## reconstructed variant of F-bearing amorphous Al₂O₃, one impact of a neutral 50 eV Ar atom, perpendicular impact, aimed 0.41 Å laterally from an Al atom lying 1.6 Å beneath the top and 1.94 Å from an O atom 0.8 Å beneath the top, 0 K slab
r²SCAN molecular dynamics results
remark: one trajectory, not a mean; a learned potential made the glass
maximum recoil energy of any F target atom: 4.28 eV